DFT results

Compound, Symmetry, System, Functional, Result
(11-20) Mg₄Rh₂SnGe surface, #187, 6.6 Å thick layer, PBEsol, density of states within about 0.2 eV of the Fermi level 0.575 states/eV per atom
quaternary Heusler MnRhCoSn, F-43m, -, HSE06, density of states within about 0.2 eV of the Fermi level 0.286 states/eV per atom; spin polarisation near the Fermi level 12.64 %; largest spin moment on one atom 4.029 μB
(010) CrPdAs surface, #62, 7.5 Å thick layer, mBEEF, density of states within about 0.2 eV of the Fermi level 0.535 states/eV per atom; spin polarisation near the Fermi level 18.37 %; largest spin moment on one atom 3.768 μB
Pd2CuIn, P3m1, -, r2SCAN, density of states within about 0.2 eV of the Fermi level 0.423 states/eV per atom; mean Fermi velocity 6.115 10⁵ m/s
FeCoZn, I4mm, "(100) surface, 11.4 Å film", HSE06, density of states within about 0.2 eV of the Fermi level 0.230 states/eV per atom; spin polarisation near the Fermi level 5.90 %; largest spin moment on one atom 3.311 μB
CaCuSb, #194, -, r2SCAN, density of states within about 0.2 eV of the Fermi level 0.126 states/eV per atom
HfTi2Al4, I4/mmm, "(101) surface, 16.6 Å film", HISS, density of states within about 0.2 eV of the Fermi level 0.487 states/eV per atom
dihafnium silicide, -, "(100) surface slab, roughly 10 Å in thickness, outermost Hf sites occupied by Nb", r2SCAN, density of states within about 0.2 eV of the Fermi level 0.867 states/eV per atom
CaLaS₂, #123, -, HSE06, density of states within about 0.2 eV of the Fermi level 0.256 states/eV per atom; mean Fermi velocity 8.998 10⁵ m/s
(10-10) Y₃Ni₂CuAl₃ surface, #189, 12.1 Å thick layer, PBEsol, density of states within about 0.2 eV of the Fermi level 0.782 states/eV per atom
(110) Ta₅WC₆ surface, #12, 8.9 Å thick layer, PBEsol, density of states within about 0.2 eV of the Fermi level 0.408 states/eV per atom
(110) Ca₂Sn₂AsP surface, #99, 8.9 Å thick layer, BEEF-vdW, density of states within about 0.2 eV of the Fermi level 0.223 states/eV per atom